Relaxed structures from a DFT study of the reaction O-H* + O-Sn(OH)3* → (O)2Sn(OH)2* + H2O (condensation; following O-H* + SnCl4 → O-SnCl3* + HCl and then O-SnCl3* + H2O → O-SnCl2(OH)* + HCl and then O-SnCl2(OH)* + H2O → O-SnCl(OH)2* + HCl and then O-SnCl(OH)2* + H2O → O-Sn(OH)3* + HCl; the grafted Sn is bonded to one O and one OH of the surface) on hydroxylated rutile SnO2(110), with 4.7 terminal OH and 4.7 bridging OH per nm²

They can include metastable forms and reference structures, such as a clean host or a free molecule. Learned potentials proposed many of the starting structures, and made any amorphous part.

A slab (Cl3H23O108Sn49), relaxed in r2SCAN+rVV10 with the first 90 atoms held:
183
Lattice="11.7086 0 0 4.0184 10.9974 0 0 0 30" pbc="T T F"
H 0.828 0.143 6.004
H 3.453 1.976 6.006
H 6.062 3.806 6
H 8.692 5.643 6.003
H 11.317 7.475 6.007
H 13.927 9.304 6.001
O 2.922 1.295 6.444
O 5.537 3.125 6.444
O 8.164 4.962 6.444
O 10.786 6.794 6.445
O 13.402 8.622 6.445
O 4.319 10.459 6.444
H 6.565 1.755 6.693
H 9.187 3.588 6.692
H 11.807 5.422 6.694
H 2.718 7.256 6.695
H 5.341 9.089 6.694
H 7.963 10.921 6.693
O 7.095 1.01 7.107
O 9.716 2.843 7.107
O 12.337 4.677 7.109
O 3.249 6.51 7.108
O 5.871 8.343 7.108
O 8.492 10.176 7.108
O 9.669 0.12 8.24
O 12.29 1.953 8.241
O 3.202 3.786 8.242
O 5.824 5.619 8.24
O 8.445 7.452 8.241
O 11.066 9.284 8.242
Sn 2.659 1.777 8.392
Sn 5.279 3.61 8.392
Sn 7.901 5.443 8.391
Sn 10.522 7.275 8.392
Sn 13.143 9.109 8.392
Sn 4.056 10.942 8.392
Sn 8.5 1.793 8.465
Sn 11.122 3.626 8.466
Sn 2.034 5.459 8.466
Sn 4.655 7.292 8.465
Sn 7.277 9.125 8.466
Sn 9.898 10.958 8.466
O 4.719 1.633 8.638
O 7.339 3.466 8.635
O 9.961 5.299 8.638
O 12.582 7.132 8.639
O 3.494 8.965 8.635
O 6.116 10.798 8.637
O 7.262 0.776 9.745
O 9.883 2.609 9.745
O 12.504 4.442 9.746
O 3.417 6.274 9.746
O 6.038 8.107 9.745
O 8.659 9.94 9.746
O 11.658 0.071 10.449
O 2.571 1.904 10.45
O 5.192 3.738 10.449
O 7.813 5.571 10.449
O 10.434 7.403 10.45
O 13.056 9.237 10.45
Sn 1.314 0.911 11.747
O 5.114 1.058 11.712
Sn 3.936 2.744 11.747
O 7.735 2.891 11.712
Sn 6.557 4.577 11.747
O 10.356 4.724 11.713
Sn 9.178 6.41 11.747
O 12.977 6.557 11.713
Sn 11.799 8.243 11.747
O 3.89 8.39 11.713
Sn 14.42 10.076 11.748
O 6.511 10.223 11.714
Sn 7.173 0.905 11.802
Sn 9.794 2.737 11.802
Sn 12.415 4.57 11.802
Sn 3.328 6.403 11.802
Sn 5.949 8.236 11.802
Sn 8.57 10.069 11.803
O 9.226 0.759 11.857
O 11.847 2.592 11.857
O 2.76 4.425 11.858
O 5.381 6.258 11.858
O 8.002 8.091 11.858
O 10.623 9.924 11.857
O 2.657 1.782 13.054
O 5.278 3.615 13.054
O 7.899 5.448 13.054
O 10.52 7.281 13.055
O 13.141 9.114 13.055
O 4.054 10.947 13.054
O 7.125 0.972 13.849
O 9.748 2.805 13.849
O 12.363 4.639 13.848
O 3.277 6.475 13.843
O 5.902 8.309 13.846
O 8.523 10.138 13.849
O 12.264 2 15.049
O 3.174 3.829 15.042
O 5.798 5.664 15.044
Sn 11.696 0.02 15.099
O 9.643 0.162 15.056
Sn 2.609 1.85 15.099
Sn 5.229 3.684 15.098
Sn 7.852 5.517 15.1
Sn 13.707 5.508 15.144
Sn 4.623 7.346 15.145
Sn 10.472 7.349 15.103
O 8.419 7.496 15.051
Sn 13.092 9.182 15.105
O 11.04 9.326 15.054
Sn 5.844 0.011 15.161
O 4.667 1.697 15.186
Sn 8.467 1.846 15.157
O 7.288 3.531 15.186
Sn 11.088 3.68 15.161
O 9.91 5.365 15.184
O 12.531 7.196 15.194
O 3.442 9.03 15.19
Sn 7.243 9.178 15.156
O 6.064 10.863 15.185
O 3.361 6.351 16.435
O 5.977 8.189 16.45
O 7.212 0.848 16.452
O 9.832 2.691 16.453
O 12.45 4.538 16.461
O 8.6 10.015 16.457
O 5.141 3.807 17.148
O 11.621 0.138 17.154
O 2.523 1.972 17.154
O 7.775 5.636 17.155
O 10.397 7.457 17.164
O 13.007 9.292 17.17
O 5.064 1.111 18.257
O 7.687 2.946 18.256
O 10.316 4.789 18.278
O 3.816 8.438 18.277
O 6.452 10.275 18.283
Sn 1.286 0.963 18.44
Sn 3.91 2.783 18.432
Sn 6.533 4.612 18.429
Sn 9.144 6.455 18.446
O 12.963 6.634 18.354
Sn 11.76 8.288 18.449
Sn 14.39 10.132 18.427
Sn 7.126 0.966 18.511
Sn 9.745 2.813 18.515
Sn 12.373 4.64 18.525
Sn 3.301 6.458 18.477
Sn 5.893 8.298 18.507
Sn 8.513 10.138 18.522
O 9.209 0.811 18.63
O 2.741 4.463 18.644
O 5.368 6.288 18.611
O 10.584 9.956 18.641
O 11.826 2.634 18.656
O 7.971 8.127 18.668
O 2.689 1.746 19.792
O 5.312 3.567 19.776
O 7.923 5.41 19.793
O 10.555 7.238 19.806
O 13.092 9.205 19.777
O 4.078 10.913 19.792
H 3.216 1.007 20.223
H 5.839 2.833 20.212
H 8.448 4.671 20.225
H 11.083 6.496 20.226
H 4.599 10.173 20.209
O 5.548 8.685 20.439
O 6.873 1.451 20.453
O 9.483 3.296 20.457
O 12.14 5.123 20.472
O 3.28 6.755 20.512
O 8.282 10.652 20.463
H 13.436 8.817 20.606
H 6.338 0.779 20.901
H 8.97 2.613 20.914
H 11.643 4.438 20.942
H 2.703 6.117 20.959
H 7.825 9.976 20.984
Sn 4.743 7.691 21.921
Cl 5.186 5.499 22.556
Cl 14.478 8.783 22.649
Cl 6.183 8.735 23.473

A slab (Cl2H24O109Sn49), relaxed in r2SCAN+rVV10 with the first 90 atoms held:
184
Lattice="11.7086 0 0 4.0184 10.9974 0 0 0 30" pbc="T T F"
H 0.828 0.143 6.003
H 3.453 1.976 6.006
H 6.062 3.806 6
H 8.692 5.643 6.003
H 11.317 7.475 6.007
H 13.927 9.304 6.001
O 2.922 1.295 6.444
O 5.537 3.125 6.444
O 8.164 4.962 6.444
O 10.786 6.794 6.445
O 13.402 8.622 6.445
O 4.319 10.459 6.444
H 6.565 1.755 6.693
H 9.187 3.588 6.692
H 11.807 5.422 6.694
H 2.718 7.256 6.695
H 5.341 9.089 6.694
H 7.963 10.921 6.693
O 7.095 1.01 7.107
O 9.716 2.843 7.107
O 12.337 4.676 7.109
O 3.249 6.51 7.108
O 5.871 8.343 7.108
O 8.492 10.176 7.108
O 9.669 0.12 8.24
O 12.29 1.953 8.241
O 3.202 3.786 8.242
O 5.824 5.619 8.24
O 8.445 7.452 8.241
O 11.066 9.284 8.242
Sn 2.659 1.777 8.392
Sn 5.279 3.61 8.392
Sn 7.901 5.443 8.391
Sn 10.522 7.275 8.392
Sn 13.143 9.109 8.392
Sn 4.056 10.942 8.392
Sn 8.5 1.793 8.464
Sn 11.122 3.626 8.466
Sn 2.034 5.459 8.466
Sn 4.655 7.292 8.465
Sn 7.277 9.125 8.466
Sn 9.898 10.958 8.466
O 4.719 1.633 8.638
O 7.339 3.466 8.635
O 9.961 5.299 8.638
O 12.582 7.132 8.639
O 3.494 8.965 8.635
O 6.116 10.798 8.637
O 7.262 0.776 9.745
O 9.883 2.609 9.745
O 12.504 4.442 9.746
O 3.417 6.274 9.745
O 6.038 8.107 9.745
O 8.659 9.94 9.746
O 11.658 0.071 10.449
O 2.571 1.904 10.45
O 5.192 3.738 10.449
O 7.813 5.571 10.449
O 10.434 7.403 10.45
O 13.055 9.236 10.45
Sn 1.314 0.911 11.747
O 5.114 1.058 11.712
Sn 3.936 2.744 11.747
O 7.735 2.891 11.712
Sn 6.556 4.577 11.747
O 10.356 4.724 11.713
Sn 9.178 6.41 11.747
O 12.977 6.557 11.713
Sn 11.799 8.243 11.747
O 3.89 8.39 11.713
Sn 14.42 10.076 11.748
O 6.511 10.223 11.714
Sn 7.173 0.905 11.802
Sn 9.794 2.737 11.802
Sn 12.415 4.57 11.802
Sn 3.328 6.403 11.802
Sn 5.949 8.236 11.802
Sn 8.57 10.069 11.803
O 9.226 0.759 11.857
O 11.847 2.592 11.857
O 2.76 4.425 11.857
O 5.381 6.258 11.858
O 8.002 8.091 11.858
O 10.623 9.924 11.857
O 2.657 1.782 13.054
O 5.278 3.615 13.054
O 7.899 5.448 13.054
O 10.52 7.281 13.055
O 13.141 9.114 13.055
O 4.054 10.947 13.054
O 9.746 2.805 13.849
O 12.368 4.638 13.849
O 3.275 6.468 13.845
O 5.901 8.307 13.841
O 8.527 10.141 13.847
O 7.124 0.973 13.85
O 5.796 5.661 15.044
O 8.421 7.497 15.046
Sn 11.694 0.017 15.104
O 9.641 0.162 15.052
Sn 2.608 1.851 15.1
O 12.264 1.995 15.056
Sn 5.23 3.681 15.098
O 3.176 3.831 15.053
Sn 7.851 5.517 15.098
Sn 4.618 7.339 15.138
Sn 10.474 7.349 15.102
Sn 7.248 9.18 15.143
Sn 13.094 9.183 15.107
O 11.041 9.329 15.057
Sn 5.845 0.012 15.161
O 4.665 1.696 15.184
Sn 8.465 1.843 15.159
O 7.288 3.53 15.185
Sn 11.088 3.678 15.158
O 9.91 5.364 15.185
Sn 13.708 5.512 15.159
O 12.533 7.198 15.185
O 3.444 9.027 15.187
O 6.064 10.861 15.187
O 5.982 8.185 16.424
O 7.201 0.853 16.459
O 9.831 2.681 16.451
O 12.451 4.529 16.454
O 3.358 6.372 16.455
O 8.594 10.026 16.459
O 7.769 5.636 17.149
O 11.613 0.123 17.162
O 2.533 1.96 17.158
O 5.149 3.791 17.152
O 10.403 7.466 17.157
O 13.027 9.293 17.172
O 5.053 1.106 18.299
O 7.689 2.944 18.263
O 10.307 4.779 18.26
O 12.943 6.624 18.293
O 3.878 8.463 18.346
O 6.436 10.26 18.305
Sn 1.277 0.962 18.433
Sn 3.905 2.794 18.437
Sn 6.535 4.612 18.427
Sn 9.156 6.446 18.432
Sn 11.77 8.291 18.448
Sn 7.118 0.972 18.521
Sn 9.752 2.796 18.511
Sn 12.366 4.648 18.515
Sn 3.288 6.472 18.517
Sn 5.923 8.274 18.457
Sn 8.512 10.127 18.527
Sn 14.395 10.126 18.464
O 9.186 0.792 18.641
O 11.832 2.648 18.624
O 5.36 6.282 18.602
O 7.989 8.119 18.601
O 2.739 4.467 18.655
O 10.592 9.96 18.677
O 11.707 0.038 19.77
O 2.682 1.756 19.796
O 5.308 3.583 19.79
O 7.929 5.407 19.782
O 10.55 7.241 19.794
O 13.178 9.077 19.814
H 3.217 1.023 20.208
H 5.834 2.846 20.221
H 8.455 4.674 20.216
H 11.074 6.5 20.223
H 13.709 8.347 20.241
O 6.884 1.479 20.465
O 9.501 3.274 20.456
O 12.098 5.116 20.461
O 3.107 6.964 20.472
O 5.921 8.411 20.5
O 8.165 10.504 20.469
H 4.404 10.73 20.661
H 8.958 2.603 20.895
H 11.563 4.436 20.897
H 5.16 7.955 20.897
H 6.397 0.804 20.959
H 2.646 6.275 20.968
Sn 7.062 9.654 21.854
O 5.209 10.441 21.958
H 1.172 0.141 22.625
Cl 7.824 7.683 22.813
Cl 3.767 0.165 23.54

A slab (Cl2H24O109Sn49), relaxed in r2SCAN+rVV10 with the first 90 atoms held:
184
Lattice="11.7086 0 0 4.0184 10.9974 0 0 0 30" pbc="T T F"
H 0.828 0.143 6.003
H 3.453 1.976 6.006
H 6.062 3.806 6
H 8.692 5.643 6.003
H 11.317 7.475 6.007
H 13.927 9.304 6.001
O 2.922 1.295 6.444
O 5.537 3.125 6.444
O 8.164 4.962 6.444
O 10.786 6.794 6.445
O 13.402 8.622 6.445
O 4.319 10.459 6.444
H 6.565 1.755 6.693
H 9.187 3.588 6.692
H 11.807 5.422 6.694
H 2.718 7.256 6.695
H 5.341 9.089 6.694
H 7.963 10.921 6.693
O 7.095 1.01 7.107
O 9.716 2.843 7.107
O 12.337 4.676 7.109
O 3.249 6.51 7.108
O 5.871 8.343 7.108
O 8.492 10.176 7.108
O 9.669 0.12 8.24
O 12.29 1.953 8.241
O 3.202 3.786 8.242
O 5.824 5.619 8.24
O 8.445 7.452 8.241
O 11.066 9.284 8.242
Sn 2.659 1.777 8.392
Sn 5.279 3.61 8.392
Sn 7.901 5.443 8.391
Sn 10.522 7.275 8.392
Sn 13.143 9.109 8.392
Sn 4.056 10.942 8.392
Sn 8.5 1.793 8.464
Sn 11.122 3.626 8.466
Sn 2.034 5.459 8.466
Sn 4.655 7.292 8.465
Sn 7.277 9.125 8.466
Sn 9.898 10.958 8.466
O 4.719 1.633 8.638
O 7.339 3.466 8.635
O 9.961 5.299 8.638
O 12.582 7.132 8.639
O 3.494 8.965 8.635
O 6.116 10.798 8.637
O 7.262 0.776 9.745
O 9.883 2.609 9.745
O 12.504 4.442 9.746
O 3.417 6.274 9.745
O 6.038 8.107 9.745
O 8.659 9.94 9.746
O 11.658 0.071 10.449
O 2.571 1.904 10.45
O 5.192 3.738 10.449
O 7.813 5.571 10.449
O 10.434 7.403 10.45
O 13.055 9.236 10.45
Sn 1.314 0.911 11.747
O 5.114 1.058 11.712
Sn 3.936 2.744 11.747
O 7.735 2.891 11.712
Sn 6.556 4.577 11.747
O 10.356 4.724 11.713
Sn 9.178 6.41 11.747
O 12.977 6.557 11.713
Sn 11.799 8.243 11.747
O 3.89 8.39 11.713
Sn 14.42 10.076 11.748
O 6.511 10.223 11.714
Sn 7.173 0.905 11.802
Sn 9.794 2.737 11.802
Sn 12.415 4.57 11.802
Sn 3.328 6.403 11.802
Sn 5.949 8.236 11.802
Sn 8.57 10.069 11.803
O 9.226 0.759 11.857
O 11.847 2.592 11.857
O 2.76 4.425 11.857
O 5.381 6.258 11.858
O 8.002 8.091 11.858
O 10.623 9.924 11.857
O 2.657 1.782 13.054
O 5.278 3.615 13.054
O 7.899 5.448 13.054
O 10.52 7.281 13.055
O 13.141 9.114 13.055
O 4.054 10.947 13.054
O 3.273 6.468 13.845
O 5.898 8.306 13.84
O 8.529 10.143 13.844
O 7.132 0.973 13.852
O 9.749 2.803 13.854
O 12.365 4.631 13.852
O 5.795 5.661 15.045
O 8.417 7.496 15.049
Sn 11.695 0.018 15.099
O 9.641 0.159 15.057
Sn 2.611 1.853 15.098
O 12.266 1.995 15.063
Sn 5.232 3.682 15.104
O 3.179 3.833 15.055
Sn 7.852 5.512 15.1
Sn 4.615 7.337 15.136
Sn 10.472 7.35 15.1
Sn 7.247 9.181 15.134
Sn 13.093 9.179 15.101
O 11.039 9.331 15.053
Sn 5.851 0.018 15.157
O 4.668 1.698 15.182
Sn 8.471 1.846 15.17
O 7.287 3.529 15.186
Sn 11.084 3.676 15.174
O 9.909 5.366 15.187
Sn 13.704 5.51 15.157
O 12.529 7.196 15.179
O 3.445 9.026 15.186
O 6.065 10.861 15.183
O 5.986 8.178 16.419
O 8.599 10.023 16.446
O 7.193 0.871 16.467
O 9.821 2.688 16.471
O 12.452 4.534 16.457
O 3.357 6.37 16.457
O 11.615 0.119 17.155
O 2.555 1.96 17.153
O 5.156 3.798 17.167
O 7.767 5.619 17.151
O 10.391 7.473 17.156
O 13.015 9.273 17.159
O 5.059 1.114 18.302
O 7.701 2.965 18.343
O 10.301 4.774 18.261
O 12.932 6.62 18.294
O 3.867 8.467 18.332
O 6.439 10.27 18.26
Sn 1.285 0.964 18.413
Sn 3.907 2.795 18.45
Sn 9.155 6.438 18.421
Sn 5.912 8.293 18.444
Sn 14.377 10.124 18.43
Sn 7.125 0.977 18.535
Sn 6.529 4.625 18.454
Sn 12.363 4.639 18.52
Sn 3.276 6.476 18.519
Sn 11.76 8.288 18.453
Sn 8.516 10.141 18.499
O 9.184 0.776 18.604
O 11.856 2.637 18.569
Sn 9.761 2.796 18.557
O 5.347 6.305 18.639
O 7.979 8.13 18.639
O 2.74 4.467 18.666
O 10.591 9.96 18.664
O 2.676 1.735 19.794
O 5.304 3.582 19.812
O 7.89 5.486 19.763
O 10.537 7.233 19.797
O 13.173 9.078 19.8
O 4.042 10.979 19.787
H 3.173 0.996 20.234
H 5.832 2.843 20.238
H 11.062 6.482 20.216
H 13.7 8.345 20.23
H 4.509 10.342 20.358
O 8.15 10.455 20.447
O 6.88 1.455 20.478
O 9.835 3.013 20.519
O 12.064 5.094 20.461
H 7.649 6.073 20.549
O 3.079 6.972 20.472
O 5.795 8.653 20.491
H 9.092 2.568 20.946
H 11.498 4.412 20.86
H 5.203 8.008 20.916
H 6.46 0.743 20.98
H 2.603 6.289 20.963
Sn 7.565 9.114 21.749
O 7.61 7.109 21.756
H 8.313 6.842 22.363
Cl 9.549 9.199 23.043
Cl 6.03 10.111 23.185

A slab (Cl2H24O109Sn49), relaxed in r2SCAN+rVV10 with the first 90 atoms held:
184
Lattice="11.7086 0 0 4.0184 10.9974 0 0 0 30" pbc="T T F"
H 0.828 0.143 6.003
H 3.453 1.976 6.006
H 6.062 3.806 6
H 8.692 5.643 6.003
H 11.317 7.475 6.007
H 13.927 9.304 6.001
O 2.922 1.295 6.444
O 5.537 3.125 6.444
O 8.164 4.962 6.444
O 10.786 6.794 6.445
O 13.402 8.622 6.445
O 4.319 10.459 6.444
H 6.565 1.755 6.693
H 9.187 3.588 6.692
H 11.807 5.422 6.694
H 2.718 7.256 6.695
H 5.341 9.089 6.694
H 7.963 10.921 6.693
O 7.095 1.01 7.107
O 9.716 2.843 7.107
O 12.337 4.676 7.109
O 3.249 6.51 7.108
O 5.871 8.343 7.108
O 8.492 10.176 7.108
O 9.669 0.12 8.24
O 12.29 1.953 8.241
O 3.202 3.786 8.242
O 5.824 5.619 8.24
O 8.445 7.452 8.241
O 11.066 9.284 8.242
Sn 2.659 1.777 8.392
Sn 5.279 3.61 8.392
Sn 7.901 5.443 8.391
Sn 10.522 7.275 8.392
Sn 13.143 9.109 8.392
Sn 4.056 10.942 8.392
Sn 8.5 1.793 8.464
Sn 11.122 3.626 8.466
Sn 2.034 5.459 8.466
Sn 4.655 7.292 8.465
Sn 7.277 9.125 8.466
Sn 9.898 10.958 8.466
O 4.719 1.633 8.638
O 7.339 3.466 8.635
O 9.961 5.299 8.638
O 12.582 7.132 8.639
O 3.494 8.965 8.635
O 6.116 10.798 8.637
O 7.262 0.776 9.745
O 9.883 2.609 9.745
O 12.504 4.442 9.746
O 3.417 6.274 9.745
O 6.038 8.107 9.745
O 8.659 9.94 9.746
O 11.658 0.071 10.449
O 2.571 1.904 10.45
O 5.192 3.738 10.449
O 7.813 5.571 10.449
O 10.434 7.403 10.45
O 13.055 9.236 10.45
Sn 1.314 0.911 11.747
O 5.114 1.058 11.712
Sn 3.936 2.744 11.747
O 7.735 2.891 11.712
Sn 6.556 4.577 11.747
O 10.356 4.724 11.713
Sn 9.178 6.41 11.747
O 12.977 6.557 11.713
Sn 11.799 8.243 11.747
O 3.89 8.39 11.713
Sn 14.42 10.076 11.748
O 6.511 10.223 11.714
Sn 7.173 0.905 11.802
Sn 9.794 2.737 11.802
Sn 12.415 4.57 11.802
Sn 3.328 6.403 11.802
Sn 5.949 8.236 11.802
Sn 8.57 10.069 11.803
O 9.226 0.759 11.857
O 11.847 2.592 11.857
O 2.76 4.425 11.857
O 5.381 6.258 11.858
O 8.002 8.091 11.858
O 10.623 9.924 11.857
O 2.657 1.782 13.054
O 5.278 3.615 13.054
O 7.899 5.448 13.054
O 10.52 7.281 13.055
O 13.141 9.114 13.055
O 4.054 10.947 13.054
O 7.126 0.973 13.848
O 9.745 2.805 13.849
O 12.368 4.638 13.849
O 3.276 6.471 13.848
O 5.898 8.308 13.844
O 8.523 10.142 13.846
O 5.796 5.663 15.042
O 8.418 7.497 15.044
Sn 11.695 0.017 15.105
O 9.643 0.162 15.053
Sn 2.608 1.853 15.099
O 12.263 1.994 15.055
Sn 5.23 3.684 15.1
O 3.177 3.833 15.051
Sn 7.85 5.517 15.099
Sn 4.619 7.341 15.145
Sn 10.472 7.35 15.1
Sn 7.244 9.178 15.145
Sn 13.093 9.183 15.102
O 11.039 9.329 15.051
Sn 5.846 0.014 15.157
O 4.667 1.699 15.185
Sn 8.465 1.844 15.16
O 7.288 3.531 15.186
Sn 11.087 3.678 15.156
O 9.909 5.364 15.186
Sn 13.709 5.513 15.161
O 12.531 7.197 15.183
O 3.444 9.029 15.193
O 6.063 10.862 15.19
O 5.981 8.185 16.437
O 7.205 0.851 16.455
O 9.832 2.681 16.452
O 12.452 4.521 16.45
O 3.364 6.371 16.461
O 8.596 10.024 16.45
O 11.612 0.126 17.171
O 2.533 1.967 17.154
O 5.145 3.808 17.155
O 7.76 5.64 17.151
O 10.394 7.469 17.154
O 13.021 9.29 17.162
O 5.058 1.114 18.274
O 7.686 2.946 18.259
O 10.307 4.779 18.259
O 12.932 6.62 18.264
O 6.437 10.271 18.294
Sn 1.283 0.968 18.43
Sn 3.908 2.795 18.437
Sn 6.531 4.617 18.436
Sn 9.152 6.447 18.431
Sn 11.766 8.288 18.442
O 3.874 8.465 18.353
Sn 7.118 0.973 18.52
Sn 9.747 2.799 18.512
Sn 12.366 4.645 18.509
Sn 3.282 6.473 18.525
Sn 5.92 8.291 18.48
Sn 8.517 10.134 18.507
Sn 14.382 10.119 18.451
O 9.189 0.791 18.641
O 11.829 2.644 18.631
O 2.737 4.464 18.65
O 7.99 8.123 18.611
O 5.36 6.297 18.655
O 10.596 9.961 18.66
O 11.695 0.038 19.782
O 2.682 1.753 19.79
O 5.31 3.576 19.792
O 7.931 5.406 19.781
O 10.545 7.243 19.794
O 13.175 9.066 19.804
H 3.198 1.016 20.218
H 5.836 2.835 20.22
H 8.456 4.673 20.218
H 11.072 6.502 20.22
H 13.702 8.317 20.22
O 8.203 10.527 20.44
O 6.882 1.478 20.462
O 9.497 3.281 20.455
O 12.111 5.129 20.455
O 3.009 6.933 20.468
O 5.888 8.583 20.515
H 4.367 10.632 20.594
H 8.964 2.606 20.9
H 11.603 4.443 20.911
H 2.474 6.252 20.902
H 6.419 0.794 20.968
H 5.497 7.821 20.97
Sn 7.391 9.473 21.881
O 7.526 7.574 22.342
Cl 5.548 10.768 22.609
H 8.113 7.484 23.102
Cl 8.985 10.198 23.486

A slab (Cl2H24O109Sn49), relaxed in r2SCAN+rVV10 with the first 90 atoms held:
184
Lattice="11.7086 0 0 4.0184 10.9974 0 0 0 30" pbc="T T F"
H 0.828 0.143 6.003
H 3.453 1.976 6.006
H 6.062 3.806 6
H 8.692 5.643 6.003
H 11.317 7.475 6.007
H 13.927 9.304 6.001
O 2.922 1.295 6.444
O 5.537 3.125 6.444
O 8.164 4.962 6.444
O 10.786 6.794 6.445
O 13.402 8.622 6.445
O 4.319 10.459 6.444
H 6.565 1.755 6.693
H 9.187 3.588 6.692
H 11.807 5.422 6.694
H 2.718 7.256 6.695
H 5.341 9.089 6.694
H 7.963 10.921 6.693
O 7.095 1.01 7.107
O 9.716 2.843 7.107
O 12.337 4.676 7.109
O 3.249 6.51 7.108
O 5.871 8.343 7.108
O 8.492 10.176 7.108
O 9.669 0.12 8.24
O 12.29 1.953 8.241
O 3.202 3.786 8.242
O 5.824 5.618 8.24
O 8.445 7.452 8.241
O 11.066 9.284 8.242
Sn 2.659 1.777 8.392
Sn 5.279 3.61 8.392
Sn 7.901 5.443 8.391
Sn 10.522 7.275 8.392
Sn 13.143 9.109 8.392
Sn 4.056 10.942 8.392
Sn 8.5 1.793 8.464
Sn 11.122 3.626 8.466
Sn 2.034 5.459 8.466
Sn 4.655 7.292 8.465
Sn 7.277 9.125 8.466
Sn 9.898 10.958 8.466
O 4.719 1.633 8.638
O 7.339 3.466 8.635
O 9.961 5.299 8.638
O 12.582 7.132 8.638
O 3.494 8.965 8.635
O 6.116 10.798 8.637
O 7.262 0.776 9.745
O 9.883 2.609 9.745
O 12.504 4.442 9.746
O 3.417 6.274 9.746
O 6.038 8.107 9.745
O 8.659 9.94 9.746
O 11.658 0.071 10.449
O 2.571 1.904 10.45
O 5.192 3.738 10.449
O 7.813 5.57 10.449
O 10.434 7.403 10.45
O 13.056 9.236 10.45
Sn 1.314 0.911 11.747
O 5.114 1.058 11.712
Sn 3.936 2.744 11.747
O 7.735 2.891 11.712
Sn 6.556 4.577 11.747
O 10.356 4.724 11.713
Sn 9.178 6.41 11.747
O 12.977 6.557 11.713
Sn 11.799 8.243 11.747
O 3.89 8.39 11.713
Sn 14.42 10.076 11.748
O 6.511 10.223 11.714
Sn 7.173 0.904 11.802
Sn 9.794 2.737 11.802
Sn 12.415 4.57 11.802
Sn 3.328 6.403 11.802
Sn 5.949 8.236 11.802
Sn 8.57 10.069 11.802
O 9.226 0.759 11.857
O 11.847 2.592 11.857
O 2.76 4.425 11.858
O 5.381 6.258 11.858
O 8.002 8.091 11.858
O 10.623 9.924 11.857
O 2.657 1.782 13.054
O 5.278 3.615 13.054
O 7.899 5.448 13.054
O 10.52 7.28 13.054
O 13.141 9.114 13.054
O 4.054 10.947 13.054
O 7.124 0.972 13.85
O 9.746 2.805 13.849
O 12.368 4.638 13.849
O 3.276 6.468 13.845
O 5.901 8.307 13.841
O 8.527 10.141 13.847
O 5.796 5.661 15.043
O 8.421 7.497 15.046
Sn 11.694 0.017 15.104
O 9.642 0.162 15.051
Sn 2.608 1.851 15.1
O 12.264 1.995 15.055
Sn 5.23 3.681 15.099
O 3.176 3.831 15.053
Sn 7.851 5.517 15.098
Sn 4.619 7.34 15.138
Sn 10.474 7.349 15.101
Sn 7.248 9.18 15.143
Sn 13.094 9.183 15.107
O 11.041 9.329 15.055
Sn 5.845 0.013 15.161
O 4.666 1.697 15.184
Sn 8.465 1.844 15.159
O 7.288 3.53 15.185
Sn 11.088 3.678 15.158
O 9.91 5.364 15.185
Sn 13.708 5.512 15.158
O 12.533 7.198 15.184
O 3.445 9.027 15.186
O 6.064 10.861 15.187
O 5.981 8.185 16.425
O 7.202 0.853 16.459
O 9.832 2.681 16.451
O 12.452 4.528 16.453
O 3.359 6.373 16.455
O 8.595 10.026 16.458
O 7.768 5.636 17.149
O 11.612 0.123 17.163
O 2.532 1.96 17.158
O 5.149 3.792 17.152
O 10.403 7.467 17.155
O 13.028 9.293 17.171
O 5.053 1.107 18.297
O 7.689 2.945 18.263
O 10.307 4.779 18.257
O 12.942 6.624 18.289
O 6.437 10.261 18.305
Sn 1.277 0.962 18.433
Sn 3.905 2.794 18.436
Sn 6.534 4.613 18.429
Sn 9.157 6.446 18.429
Sn 11.77 8.292 18.446
O 3.878 8.463 18.35
Sn 7.117 0.973 18.522
Sn 9.752 2.797 18.511
Sn 12.366 4.648 18.514
Sn 3.288 6.471 18.517
Sn 5.923 8.276 18.459
Sn 8.513 10.127 18.525
Sn 14.395 10.126 18.466
O 9.186 0.792 18.643
O 11.832 2.649 18.626
O 5.36 6.284 18.605
O 7.99 8.119 18.6
O 2.738 4.467 18.655
O 10.592 9.96 18.675
O 11.709 0.039 19.771
O 2.683 1.756 19.796
O 5.308 3.582 19.79
O 7.93 5.409 19.782
O 10.55 7.241 19.792
O 13.177 9.074 19.813
H 3.219 1.024 20.207
H 5.835 2.844 20.221
H 8.457 4.676 20.215
H 11.076 6.5 20.219
H 13.705 8.338 20.236
O 6.882 1.482 20.465
O 9.503 3.28 20.456
O 12.095 5.12 20.459
O 3.096 6.959 20.472
O 5.923 8.422 20.502
O 8.171 10.502 20.468
H 4.41 10.739 20.664
H 8.961 2.61 20.898
H 11.553 4.446 20.894
H 5.172 7.954 20.904
H 6.395 0.808 20.96
H 2.629 6.269 20.962
Sn 7.068 9.664 21.858
O 5.224 10.471 21.957
H 1.201 0.183 22.611
Cl 7.785 7.692 22.848
Cl 3.796 0.182 23.529
